Computed values

Task: estimate the DD-RSH-CAM result for an As dopant on an Al site in AlN (remark: a further charge may be stable).
Answer: highest stable charge state 2 e

Task: estimate the DD-RSH-CAM result for Hf on In's site in zinc-blende InP (F-43m) (remark: this method missed its lab check).
Answer: highest stable charge state 1 e and lowest stable charge state 0.00 e